{"formula": "IrN₃Sr₃", "sg": "P6₃/m", "case": "(0001) facet, 10.5 Å thick", "xc": "r²SCAN", "electronic density of states near the Fermi level (within about 0.2 eV) [states/eV per atom]": 0.823}
{"formula": "B2 TiRu", "sg": "Pm-3m", "case": "(110) surface, 12.9 Å film", "xc": "GGA-PBEsol", "electronic density of states near the Fermi level (within about 0.2 eV) [states/eV per atom]": 0.620}